Compound	System	Functional	Remark	Result
clean m-ZrO2(-111)	surface Zr atom (bonded to 6 O, and to Cl of the adsorbate; 1.3 Å below the adsorbate-free surface's top heavy atom; one of 2 alike) beside intact adsorbed BCl3, surface coverage 0.75 nm⁻²	PBEsol ΔSCF on r2SCAN+rVV10 geometries	its lab check passed, but had no case like this; less sure for a transition metal in a compound	Zr 3d5/2 binding energy shift relative to the substrate peak 0.04 eV
bare anatase-phase TiO2 (101) substrate	Zr atom (bonded to 4 Cl, and to 3 O of the surface) of intact adsorbed ZrCl4, surface coverage 0.86 nm⁻²	r2SCAN ΔSCF on r2SCAN+rVV10 geometries	not checked against measurements; less sure for a transition metal in a compound	Zr 3d5/2 chemical shift referenced to the zirconium atom bonded to 4 Cl in the free ZrCl4 molecule -1.71 eV; Zr 3d5/2 binding-energy shift excluding final-state relaxation, relative to Zr coordinated to 4 Cl in gaseous ZrCl4 -0.27 eV; final-state relaxation contribution to the Zr 3d5/2 chemical shift from zirconium bonded to 4 chlorine atoms in the free ZrCl4 molecule -1.44 eV
hydroxylated bixbyite In2O3(111) surface with 3.4 bridging OH groups per nm²	Zr atom (in C9H17N2Zr; bonded to 2 N and 5 C, and to O of the surface) of the adsorbed product of the step O-H* + ZrCp(NMe2)3 → O-Zr(C5H5)(NMe2)2* + HNMe2, surface coverage 0.56 nm⁻²	PBEsol ΔSCF on r2SCAN+rVV10 geometries	not checked against measurements; the product may have lower forms; less sure for a transition metal in a compound	Zr 3d5/2 BE shift relative to Zr with 3 N and 5 C neighbors in free ZrCp(NMe2)3 molecules -0.04 eV
amorphous InGaZnO4 with a surface OH density of 6.9 nm⁻²	Zr atom (in C6H16N2Zr; bonded to 2 N, and to 2 O of the surface) of the adsorbed product of the step O-H* + O-Zr(NEtMe)3* → (O)2Zr(NEtMe)2* + HNEtMe (earlier: Zr(NEtMe)4 binds at O-H and loses NEtMe as HNEtMe), surface coverage 0.86 nm⁻²	r2SCAN ΔSCF on r2SCAN+rVV10 geometries	not checked against measurements; one small patch, and a learned potential made the glass; the surface is metastable, as it has a lower form; the product may have lower forms; less sure for a transition metal in a compound	core-level Zr 3d5/2 binding-energy shift (relative to Zr bonded to 4 N in gaseous Zr(NEtMe)4) 0.07 eV; initial-state part of the Zr 3d5/2 shift (relative to Zr bonded to 4 N in gaseous Zr(NEtMe)4) 0.53 eV; final-state (screening) part of the Zr 3d5/2 shift (relative to Zr bonded to 4 N in gaseous Zr(NEtMe)4) -0.46 eV